crystal & space group & case & method & remark & result \\
\hline
zinc-blende SiGe & F-43m & vacancy of Si, an ordered alloy, charge -2, spin 1, about C3v symmetry, nucleus: Ge with 3 Si at 2.41 to 2.44 Å, with the most spin, mean of 3 alike & PBEsol on HSE06 geometries & the ground state is unsure & Voronoi atomic spin population ρ 0.216 electrons \\
Si dangling bond (backed by two O and one Ge) near the interface of SiO2 on Ge(001) & - & 1.1 Å into the amorphous SiO2 from interface 2, total charge +1, reaction: Si-H + H in a bond of the channel → bare Si + H2 & HISS + transition-state theory with a kT/h prefactor & one path at one site in one model; the bonds that change differ from those named; more than one step, with one saddle converged; the same calculation in HSE06 missed its lab check & lg(k$_f$/s⁻¹), ZPE-corrected, at 125 °C -13.5; lg(k$_f$/s⁻¹), ZPE-corrected, at 400 °C -2.5; base-10 logarithm of the reverse rate constant (s⁻¹) including zero-point energy at 125 °C -18.3; base-10 logarithm of the reverse rate constant (s⁻¹) including zero-point energy at 400 °C -5.3 \\
monoclinic hafnium oxide & P2$_1$/c, #14 & N dopant on an O site, oxygen site having 3 hafnium neighbours, mean distance 2.08 Å, excess of spin-up over spin-down worth 1 μB at charge +4 and 0 μB at charge +3, charge +4 relaxed to a metastable form & DFT-HSE06 & it has rearranged away from the named sites; one charge is never the lowest (negative U); such values missed their lab check & E(q = +4, R$_{eq}$ of q = +3) − E(q = +4, R$_{eq}$ of q = +4) 1.37 eV; Huang–Rhys factor on the q = +4 potential energy surface, starting from the q = +3 structure 34; effective phonon energy ħΩ in charge state +4, along the +4/+3 configuration coordinate 36 meV; E(q = +3, R$_{eq}$ of q = +4) − E(q = +3, R$_{eq}$ of q = +3) 1.38 eV; Huang–Rhys factor on the q = +3 potential energy surface, starting from the q = +4 structure 36; effective phonon energy ħΩ in charge state +3, along the +4/+3 configuration coordinate 34 meV \\
[MoF$_4$(H$_2$O)$_2$](aq) & - & triplet state, octahedral geometry & B3LYP-D4/C-PCM with no outer waters & a structure keeps a stray imaginary mode & O–H bond length for the most positively charged H 0.974 Å; zero-point energy 152.8 kJ mol⁻¹; Mo coordination number 6 \\